{"formula": "P63/mmc C(0001) on Fm-3m RbBr(100)", "xc": "r²SCAN+rVV10", "shortest distance across [Å]": 3.56, "interface dipole [eV]": -0.10}
{"formula": "BiOI monolayer on a Pt (110) electrode", "xc": "r²SCAN+rVV10 with HSE06 band edges", "remark": "this method failed a lab check: a barrier's change between two contacts, against spectra", "hole barrier [eV]": 2.388}
{"formula": "NbFeSb (100) with a Sr2Nb5O9 (001) overlayer", "xc": "r²SCAN+rVV10", "remark": "this method failed a lab check: work of separation", "work of separation [J/m²]": 1.94}
{"formula": "WC (10-11) with a hexagonal Si3N4 (10-10) overlayer", "xc": "r²SCAN+rVV10", "remark": "an idealized interface; this method failed its lab check", "inverse interface capacitance with frozen ions [m²/F]": -1.1, "added equivalent oxide thickness with frozen ions [Å]": -0.4}
{"formula": "film of FeNi (001) on HfO2 (010) (Pbca)", "xc": "r²SCAN+rVV10 with HSE06 band edges", "remark": "this method failed a lab check: a barrier's change between two metals on one substrate", "electron barrier [eV]": 0.75, "hole barrier [eV]": 5.26}
{"formula": "Ba3As2O8 (01-15) on an AgAlSe2 (103) substrate", "xc": "r²SCAN+rVV10 with HSE06 band edges", "valence offset (film less substrate) [eV]": -3.03, "conduction offset (film less substrate) [eV]": 0.92}
{"formula": "SiO2 (110) (I-42d) on an InGaN2 (010) [wurtzite (10-10)] substrate", "xc": "r²SCAN+rVV10 with HSE06 band edges", "valence offset (film less substrate) [eV]": -2.97, "conduction offset (film less substrate) [eV]": 3.27}
{"formula": "HfO2/crystalline Re3Zn interface, with 2 O/nm² at the interface", "xc": "r²SCAN with HSE06 band edges", "remark": "a learned potential made the glass; doubtful", "hole barrier [eV]": 3.421}
{"formula": "I-42d CuGaS2(110) on I-42d CuAlS2(110)", "xc": "HSE06 hybrid DFT", "valence offset (film less substrate) [eV]": 0.26}
{"formula": "substitutional As on the Si site at the TiN(111)/4H-SiC(0001) interface", "case": "3.05×10¹⁴ cm⁻²", "xc": "HSE06 hybrid DFT", "remark": "a lone dopant may differ; an idealized interface; the same calculation in r2SCAN failed its lab check on Si and Ge", "energy relative to the main interface site (in place of Si, in the interior of 4H-SiC) [eV]": 0.74, "energy relative to the main interface site (in place of Si, in the third atomic layer of 4H-SiC) [eV]": 0.10, "energy relative to the main interface site (in place of Si, in the first atomic layer of 4H-SiC) [eV]": 0.00}
{"formula": "Pt2Sn3 contact to AlN (0001)", "xc": "r2SCAN meta-GGA", "interface energy [J/m²]": 1.79}
{"formula": "InP (110) on a ZnTe (110) substrate", "xc": "r²SCAN+rVV10 with HSE06 band edges", "valence offset (film less substrate) [eV]": -0.38}
{"formula": "Nb2O5 (001) with a SrH2 (001) overlayer", "xc": "r²SCAN+rVV10", "work of separation [J/m²]": 1.08, "shortest distance across [Å]": 1.87, "interface dipole [eV]": -1.95}
{"formula": "ZrO2/TiZn interface", "xc": "r2SCAN meta-GGA", "remark": "a learned potential made the glass", "work function of the parted electrode [eV]": 3.626, "unrelaxed work of separation [J/m²]": 3.010}
{"formula": "Si3N4/Ge gate stack", "xc": "r2SCAN meta-GGA", "remark": "a learned potential made the glass; this method failed its lab check", "insulator density [g/cm³]": 2.773, "insulator's optical permittivity": 3.871}
{"formula": "amorphous-SiO2/mostly crystalline HfO2 interface with an oxide layer of Be at a dose of 10.9×10¹⁴ cations per cm²", "xc": "r²SCAN with HSE06's opening", "remark": "a learned potential made the glass; this method failed its lab check", "calculated slab gap [eV]": 4.935}